Simulation summary

* rhombohedral Sc7RhCl12 (R-3): r2SCAN Sc 3d contribution to N(E_F) in states per eV per Sc atom 0.44, Rh 4d contribution to N(E_F) in states per eV per Rh atom 0.019, Cl 3p contribution to N(E_F) in states per eV per Cl atom 0.020
* monoclinic BaPtAs2 (P2/m): r²SCAN+rVV10 R at λ = 450 nm 39 %, R at λ = 550 nm 41 %, R at λ = 633 nm 46 %, R at λ = 650 nm 47 %
* MFM-300(V(IV)) (C16H6O10V2): r²SCAN+rVV10 first-order pressure coefficient of the electronic gap -31.9 meV/GPa, computed band gap volume deformation potential 1.37 eV, computed direct-gap volume deformation potential a_V 1.19 eV, d(log moment)/d(log volume) 0.26, bulk modulus −V(∂P/∂V) 42.8 GPa
* KI (Fm-3m): r²SCAN+rVV10 per-atom electron population of the occupied K(3p) states 6.0, occupied K 3p band centre relative to the VBM -12.25 eV, per-atom electron population of the occupied I(5p) states 5.7, occupied I 5p band centre relative to the VBM -0.58 eV
* AcNiRuO6 (P312), 99Ru Mössbauer spectrum: r2SCAN chemical isomer shift of Ru relative to ruthenium metal 0.09 mm/s, electric quadrupole interaction parameter eQV_zz for ruthenium 0.33 mm/s, V_zz(Ru) 4.32 ×10²¹ V/m², Ru quadrupolar asymmetry parameter η_Q 0.00
* cubic Sr2MgTaO6 (Fm-3m): r2SCAN R at λ = 450 nm 8 %, R at λ = 550 nm 5 %, R at λ = 633 nm 3 %, R at λ = 650 nm 3 %
* tetragonal ZrTiCoPd (P4mm): r2SCAN ⟨q_Bader⟩(Zr) 1.22 e, ⟨q_Bader⟩(Ti) 1.37 e, ⟨q_Bader⟩(Co) -1.31 e, ⟨q_Bader⟩(Pd) -1.27 e
* monoclinic RbC2O2 (C2/m): r²SCAN shifted to the HSE06 gap refractive index in the long-wavelength limit 1.71, ion-clamped dielectric constant 2.92, refractive index at 589 nm 1.76, long-wavelength refractive-index anisotropy 0.394, birefringence Δn at 589 nm 0.452, Abbe number 19
* Fe4Ti2O9 (P-1): r²SCAN+U electron DOS mass m_de 13 mₑ, 300 K effective density of conduction-band states N_C 1.2e+21 cm^-3, gap to the next-higher conduction band in the same spin channel 0.00 eV, energy offset to the CBM of the other spin channel 0.40 eV, effective mass (holes) 14 mₑ, hole DOS mass m_dh 7.5 mₑ
* monoclinic Ca2La3Pd4 (P21/c): r2SCAN E_form -0.71 eV atom⁻¹
* Sc4Ni3Al16 (P4/mmm): r2SCAN bare Drude plasma energy 3.14 eV, unscreened plasma energy (minimum over polarisation directions) 2.07 eV, position of the lowest plasmon resonance 15.88 eV, solar absorptance of an opaque sample 42 %, fraction of daylight transmitted by a 10-nm-thick film 16 %, spectral width of the indefinite-permittivity range 0.00 eV
* tetragonal AuAlSn (P4/nmm): r2SCAN lightness (L*) 89, CIE a* 0.00, CIE b* 1, C* value in CIELAB color space 1